According to r2SCAN, a silicon–hydrogen defect pair (Si_Ga–Hᵢ) in zinc-blende GaAs (charge 0, atom: As with 3 Ga at 2.46 Å and 1 Si at 2.80 Å, 2.8 Å from the defect) has a ground-state q_Bader(As) of -0.64 e and a Bader charge difference Δq of As (defective minus pristine crystal) of 0.03 e.